Formula	Symmetry	Case	Method	Result
LuₓBi₁₋ₓVO₄ (x = 0.25)	I4₁/a	statistically disordered mixed crystal	r2SCAN	cell volume per atom 12.3 Å³ per atom
BiLuO₂ (011̄2)	R3̄m	top layer O, then LuBi	r2SCAN	specific surface energy 0.78 J/m²